DFT results

crystal & symmetry & case & functional & remark & result \\
\hline
F6HfK2 & C2/c, #15 & biaxially strained by +2% in the (001) plane, cell otherwise fixed & PET-OMAD-S (machine-learned potential) & - & strain-induced change in total energy 3.256 meV/atom; mean in-plane normal stress in the tension-positive convention 1.740 GPa \\
clinoenstatite (MgO3Si) & P2_1/c, #14 & under biaxial strain of +0.8% in the (010) plane & SevenNet-l3i5 (machine-learned potential) & - & strain-induced change in total energy 0.891 meV/atom; mean in-plane normal stress in the tension-positive convention 1.633 GPa \\
InMo3Se3 & P6_3/m, #176 & -1.5% uniaxial strain parallel to [11-20] & PET-OMat-S (machine-learned potential) & - & strain-induced change in total energy 0.314 meV/atom; uniaxial stress (+ tensile, − compressive) -0.334 GPa \\
InNbS2Se2 & Pm, #6 & uniaxially strained by +1.5% along [001], zero transverse strain & PBE+D3(BJ) & - & strain-induced change in total energy 0.968 meV/atom; uniaxial stress (+ tensile, − compressive) 0.885 GPa \\
zinc blende BeO & - & under biaxial strain of +1.6% in the (111) plane & Tersoff (force field) & - & strain-induced change in total energy 6.270 meV/atom; mean in-plane normal stress in the tension-positive convention 8.233 GPa \\
GaIn3N4 & Pm, #6 & under biaxial strain of +1.5% in the (001) plane & CHGNet 0.3.0+D3(BJ) (machine-learned potential) & - & strain-induced change in total energy 2.696 meV/atom; mean in-plane normal stress in the tension-positive convention 1.952 GPa \\
LaCuOS & P4/nmm & +3% uniaxial strain along [110], other dimensions held & WC & - & strain-induced change in total energy 7.281 meV/atom; uniaxial stress (+ tensile, − compressive) 4.592 GPa \\
CuGaS2 & P3m1 & -2% biaxial strain in the (0001) plane & GGA-PBEsol & - & strain-induced change in total energy 8.323 meV/atom \\
Na3LiS4 & P3m1 & -2% biaxial strain in the (0001) plane & GGA-PBEsol & - & strain-induced change in total energy 4.901 meV/atom; mean in-plane normal stress in the tension-positive convention -1.768 GPa \\
O4TiZr & Pmn2_1, #31 & under biaxial strain of -0.8% in the (010) plane & rigid-ion Morse (force field) & - & strain-induced change in total energy 1.329 meV/atom; mean in-plane normal stress in the tension-positive convention -1.390 GPa \\
KNaNbO6Ta & Pmmm, #47 & under biaxial strain of -1.6% in the (100) plane & MACE-MPA-0 (machine-learned potential) & - & strain-induced change in total energy 9.201 meV/atom; mean in-plane normal stress in the tension-positive convention -7.377 GPa \\
lanarkite-type MoO5Pb2 & - & +3% uniaxial strain parallel to [100] & optB88-vdW & - & strain-induced change in total energy 2.140 meV/atom; uniaxial stress (+ tensile, − compressive) 1.443 GPa \\
AuCu3Sn4 & C2/m, #12 & +4.5% shear, axes [010] and [100] & PET-OMAD-S (machine-learned potential) & - & strain-induced change in total energy 4.477 meV/atom; shear component of the stress tensor 1.641 GPa \\
CIn2KP & P4mm, #99 & under biaxial strain of -2.25% in the (110) plane & GGA-PBE & - & strain-induced change in total energy 6.820 meV/atom; mean in-plane normal stress in the tension-positive convention -1.869 GPa \\
Al3C5Ta3 & P6_3/mmc, #194 & -0.5% uniaxial strain parallel to [1-100] & MACE-MPA-0 (machine-learned potential) & - & strain-induced change in total energy 0.342 meV/atom; uniaxial stress (+ tensile, − compressive) -1.938 GPa \\
CHfNTi & P4/mmm, #123 & under biaxial strain of -1.6% in the (100) plane & SevenNet-l3i5 (machine-learned potential) & - & strain-induced change in total energy 10.59 meV/atom; mean in-plane normal stress in the tension-positive convention -9.695 GPa \\
CdMg2S4Zn & I-42m, #121 & under biaxial strain of -2.4% in the (001) plane & DFT-LDA & - & strain-induced change in total energy 4.910 meV/atom; mean in-plane normal stress in the tension-positive convention -1.629 GPa \\
L12 Al3Lu & - & biaxially strained by +2% in the (001) plane, cell otherwise fixed & PET-OMAD-S (machine-learned potential) & - & strain-induced change in total energy 5.309 meV/atom; mean in-plane normal stress in the tension-positive convention 2.761 GPa \\
nevskite (BiSe) & - & under biaxial strain of +0.5% in the (0001) plane & r2SCAN+D3(BJ) & - & strain-induced change in total energy 0.357 meV/atom; mean in-plane normal stress in the tension-positive convention 0.395 GPa \\
cubic CsF3Pb & - & under biaxial strain of -0.75% in the (001) plane & DFT-LDA & - & strain-induced change in total energy 1.043 meV/atom; mean in-plane normal stress in the tension-positive convention -1.063 GPa \\
AlInGa2O6 & P-3m1 & -0.75% biaxial strain in the (10-10) plane & MACE-MPA-0 (machine-learned potential) & - & strain-induced change in total energy 0.869 meV/atom; mean in-plane normal stress in the tension-positive convention -1.699 GPa \\
Al2Ga3InP6 & R3, #146 & +1% uniaxial strain parallel to [1-100] & GFN1-xTB (tight binding) & - & strain-induced change in total energy 0.699 meV/atom; uniaxial stress (+ tensile, − compressive) 0.986 GPa \\
CdFeTe2 & P-4m2, #115 & biaxially strained by +3% in the (001) plane, cell otherwise fixed & MACE-MPA-0 (machine-learned potential) & - & strain-induced change in total energy 15.61 meV/atom; mean in-plane normal stress in the tension-positive convention 2.450 GPa \\
Ni2Pd & Immm, #71 & under biaxial strain of +1% in the (010) plane & MEAM (force field) & - & strain-induced change in total energy 1.413 meV/atom; mean in-plane normal stress in the tension-positive convention 1.798 GPa \\
BaO6SrTi2 & Fm-3m, #225 & under biaxial strain of +1.5% in the (001) plane & WC & - & strain-induced change in total energy 6.105 meV/atom; mean in-plane normal stress in the tension-positive convention 5.163 GPa \\
rock salt LaSb & - & under biaxial strain of +0.5% in the (001) plane & revPBE+D3(BJ)-ATM & - & strain-induced change in total energy 0.822 meV/atom; mean in-plane normal stress in the tension-positive convention 0.768 GPa \\
MoSi6W2 & C222, #21 & biaxially strained by +2% in the (001) plane, cell otherwise fixed & GGA-PBEsol & - & strain-induced change in total energy 16.35 meV/atom; mean in-plane normal stress in the tension-positive convention 9.418 GPa \\
C54 Si2Ti & - & +2% uniaxial strain parallel to [001] & GGA-PBE & doubtful & strain-induced change in total energy 6.461 meV/atom \\
BGeLiO4 & I-4, #82 & +4.5% shear, axes [110] and [001] & GGA-PBE & - & strain-induced change in total energy 4.855 meV/atom; shear component of the stress tensor 3.332 GPa \\
InN6Sc2Y3 & Cm, #8 & under biaxial strain of -1% in the (001) plane & GGA-PBEsol & - & strain-induced change in total energy 3.329 meV/atom; mean in-plane normal stress in the tension-positive convention -3.983 GPa \\
Co3NiSi4 & P21 & +3% biaxial strain in the (100) plane & GFN1-xTB (tight binding) & - & strain-induced change in total energy 11.64 meV/atom; mean in-plane normal stress in the tension-positive convention 2.577 GPa \\
Ge4Si3Sn & P3m1, #156 & under biaxial strain of -0.5% in the (11-20) plane & PET-OMat-S (machine-learned potential) & - & strain-induced change in total energy 0.536 meV/atom; mean in-plane normal stress in the tension-positive convention -0.709 GPa \\